First-principles data

With hybrid DFT (HSE06), we obtain for N_Si–H complex near the SiO<sub>2</sub>/Si(001) interface (model 2) (0.8 Å into the amorphous SiO2 from interface 1) (remark: one site in one model; includes a wider rearrangement of the stack; its rebonding leaves an atom further out short of a bond; its depth differs with its charge; not checked against measurements) an energy released on trapping interstitial hydrogen from 7.0 Å inside the silicon (positive if bound, Fermi energy at the silicon valence band top) of 1.90 eV and a hydrogen binding energy relative to its interstitial position 7.0 Å into the silicon (Fermi energy at the centre of the Si band gap, positive if favourable) of 3.03 eV.